r2SCAN gives monoclinic Cd1 Cu2 S2 Se2 Sn1 (C2) (+1.5% (001) biaxial strain) a longest distance from S to its first shell of neighbours of 2.568 Å and a strain normal to the (001) plane of -1.670 %.
r2SCAN predicts that monoclinic Ca1 Rb2 Te4 Th1 (P2/m) has a mean distance from the Te site to its 3 nearest neighbours of 3.192 Å.
r2SCAN predicts that tetragonal Ba3 Ca1 Se4 (P4/mmm) (uniaxial [110] strain of -4.5%) has a lowest optical phonon at the zone centre (negative if imaginary) of 31.46 cm⁻¹, a mean electronic relative permittivity of 4.925 and a long-wavelength refractive index (mean over directions) of 2.219.
r2SCAN predicts that cubic Pb1 Ru1 (Pm3̄m) (same cell size and shape as RuSn) (remark: without LO-TO splitting) has a highest zone-center phonon frequency of 174 cm-1.